At the vdW-DF3-opt2 level, In2SeS [P1, #1] (remark: doubtful: it includes the strain energy of another functional's geometry) shows an alloy formation enthalpy from the C2/m parent compounds InSe and InS of 6.400 meV per atom.

According to vdW-DF3-opt2, In4Se3S [P1, #1] (remark: doubtful: it includes the strain energy of another functional's geometry) has an alloy formation enthalpy from the C2/m parent compounds InSe and InS of 3.693 meV per atom.